Simulation summary

Boltzmann equation in the hybrid HSE06 gives 8H-barium manganite (remark: without scattering by spins) a maximum-to-minimum directional phonon thermal conductivity ratio at room temperature from HSE06 of 1.31, a smallest eigenvalue of the HSE06 κl tensor at room temperature of 3.36 W/(m·K) and an average lattice thermal conductivity at room temperature from the Boltzmann transport equation (HSE06) of 3.70 W/(m·K).
Boltzmann equation in the hybrid HSE06 gives trigonal MnAs2O6 (P-31m, No. 162) (remark: without scattering by spins) a maximum-to-minimum directional phonon thermal conductivity ratio at room temperature from HSE06 of 2.94, a smallest eigenvalue of the HSE06 κl tensor at room temperature of 6.15 W/(m·K) and an average lattice thermal conductivity at room temperature from the Boltzmann transport equation (HSE06) of 14.10 W/(m·K).
Boltzmann equation in the hybrid HSE06 predicts that Mn4Ta2O9 (P-3c1) (remark: without scattering by spins) has a maximum-to-minimum directional phonon thermal conductivity ratio at room temperature from HSE06 of 1.18, a smallest eigenvalue of the HSE06 κl tensor at room temperature of 3.58 W/(m·K) and an average lattice thermal conductivity at room temperature from the Boltzmann transport equation (HSE06) of 3.79 W/(m·K).
Boltzmann equation in the hybrid HSE06 predicts that RaY2NiO5 (Immm) (remark: without scattering by spins) has a maximum-to-minimum directional phonon thermal conductivity ratio at room temperature from HSE06 of 1.51, a smallest eigenvalue of the HSE06 κl tensor at room temperature of 2.69 W/(m·K) and an average lattice thermal conductivity at room temperature from the Boltzmann transport equation (HSE06) of 3.39 W/(m·K).
Boltzmann equation in the hybrid HSE06 gives orthorhombic La3InTe2 (Immm, No. 71) (remark: without scattering by electrons; metallic, and in good metals electrons carry most of the heat; the lattice part leaves out scattering by electrons, so may be too high) a maximum-to-minimum directional phonon thermal conductivity ratio at room temperature from HSE06 of 1.66, a smallest eigenvalue of the HSE06 κl tensor at room temperature of 11.61 W/(m·K) and an average lattice thermal conductivity at room temperature from the Boltzmann transport equation (HSE06) of 14.21 W/(m·K).